Computed values

formula	space group	case	expt.	functional	remark	result
WSe2(0001)	P-6m2, hexagonal	-	-	r2SCAN+rVV10	-	surface energy per unit area 0.12 J m-2
Rb2Zn3Te4	Ibam	gap: HSE06, wavelength: 248, period: 100, width: 30, height: 150	-	an index that was given by hand	a lower bound, with an index that was given by hand	extinction ratio of the wire grid at 248 nm 66.1 dB
V2WRe	Fm-3m, cubic	-	-	DFT (r2SCAN)	-	formation energy -0.29 eV per atom
Cd3Ga2Si2As4S4	P-4, tetragonal	-	-	DFT (r2SCAN)	-	mean atomic volume 23.4 Å3/atom
Cu3Al	P6_3/mmc, hexagonal	-	Cu3Al (phase not stated): formation enthalpy -16.8 kcal/mol, or -0.182 eV/atom (298 K)	DFT (r2SCAN)	-	formation energy -0.20 eV per atom
RbCuO	I4_1/acd, tetragonal	temperature: 300	-	Boltzmann equation in PET-MAD, on a structure that the potential relaxed and DFT didn't	-	fractional contribution of the wave-like channel to κph at T = 300 K from the BTE using a machine-learning potential (MLP) 43.26 %; 4-phonon scattering normalised by total scattering for heat-transporting modes at 300 K (phonon Boltzmann equation, MLFF) 24.2 %; thermal-conductivity-weighted median phonon mean free path at 300 K from the BTE with a machine-learning interatomic potential 10.4 nm; MLIP lattice thermal conductivity in the a direction at 300 K from the phonon BTE 0.49 W m-1 K-1; lattice thermal conductivity κb at 300 K from BTE calculations with an ML potential 0.49 W m-1 K-1; c-axis lattice thermal conductivity at 300 K from the Boltzmann transport equation with a machine-learned potential 0.83 W m-1 K-1
Ti2ZnO	P63/mmc	-	-	r2SCAN+rVV10	-	mean atomic volume 12.7 Å3/atom
LaGd3O6	Ia-3	temperature: 300	-	Boltzmann equation in PET-OMat, on a structure that the potential relaxed and DFT didn't	-	average lattice thermal conductivity at 300 K from the Boltzmann transport equation with a machine-learned potential 6.62 W m-1 K-1; largest principal value of the lattice thermal conductivity tensor at 300 K (machine learning interatomic potential, phonon BTE) 6.62 W m-1 K-1; Boltzmann-transport lattice thermal conductivity κl along the poorest-conducting direction at 300 K from a machine-learned force field 6.62 W m-1 K-1; lattice thermal conductivity anisotropy ratio κ_max/κ_min at 300 K (BTE, machine-learned potential) 1.00; average lattice thermal conductivity without isotope scattering at 300 K from the Boltzmann transport equation with a machine-learned interatomic potential 6.65 W m-1 K-1; average phonon linewidth as a percentage of frequency at 300 K from a BTE calculation with a machine learning potential (MLP) 2.36 %
ScCrTeO6	P-31c, trigonal	-	-	r2SCAN+U	-	mass density 5.28 g/cm3; energy relative to the most stable decomposition products 21 meV per atom
LiFe2Ru6Al3	Immm	(110) surface	-	DFT (r2SCAN)	-	surface energy per unit area 2.45 J m-2
Na2InAlSn4	P2_1, monoclinic	-	-	DFT (r2SCAN)	-	mass density 4.79 g/cm3; energy relative to the most stable decomposition products 4 meV per atom; cohesive energy Ec 2.83 eV per atom
Se8S	P2/c	(010) surface	-	r2SCAN+rVV10	-	surface energy per unit area 0.17 J m-2
BaSr8La3O12	P4/mmm, tetragonal	-	-	r2SCAN, from the optical spectrum	-	intraband plasma frequency 3.54 eV
FeAl4N5	I-4	-	-	DFT (r2SCAN)	-	largest atomic magnetic moment 3.58 μ_B; magnetization 0.00 T; energy by which FM order is favored over the best competing order -10 meV per magnetic atom
Mo3N2	P6_3/mmc, hexagonal	-	-	DFT (r2SCAN)	-	mean atomic volume 11.2 Å3/atom
HfNbBi2	P2_1/m, monoclinic	-	-	r2SCAN+D4	-	net spin moment 0.00 μ_B/atom
Ag3SbO4	Pmn2_1, orthorhombic	-	-	hybrid DFT (HSE06)	-	calculated energy band gap 1.01 eV
Sr2Ni5Ge3	R-3m, rhombohedral	-	-	DFT (r2SCAN)	-	mass density 6.49 g/cm3; energy relative to the most stable decomposition products 6 meV per atom; cohesive energy Ec 4.28 eV per atom; electronic density of states at the Fermi level N(EF) 0.51 per eV per atom
Cr4Ti5GeO18	P1, triclinic	-	-	HSE06, on the structure from r2SCAN+U	-	clamped-ion dielectric permittivity ε(∞) 5.25
BiScO4	Cmmm, orthorhombic	-	-	DFT (r2SCAN)	-	high-frequency dielectric constant ε∞ (r2SCAN) 5.35
CoBO3	Ama2, orthorhombic	-	-	DFT (r2SCAN)	-	κ-weighted median phonon MFP (r2SCAN, BTE, 300 K) 68.1 nm; four-phonon scattering rate of heat-carrying phonons normalized to their total rate at 300 K (Boltzmann equation, r2SCAN functional) 6.4 %
(SOF3)(BF4)	P3m1, trigonal	-	-	HSE06+D3	-	calculated energy band gap 6.86 eV
InAlO3	Pna2_1, orthorhombic	-	-	Boltzmann equation in r2SCAN	-	relative coherence contribution to the lattice thermal conductivity at 300 K (BTE, r2SCAN) 21.64 %; κL anisotropy (max/min) at 300 K from the r²SCAN phonon BTE 1.39; smallest principal value of the lattice thermal conductivity tensor at 300 K calculated with the r²SCAN functional 2.50 W m-1 K-1; mean relative phonon linewidth at 300 K (BTE, r2SCAN) 2.48 %; κl,avg (300 K, phonon BTE, r2SCAN) 2.89 W m-1 K-1
Zn8Si18O41(BO3)2	P1, triclinic	-	-	r2SCAN, of the electrons alone, at long wavelengths	-	birefringence Δn 0.029; index of refraction (n) 1.571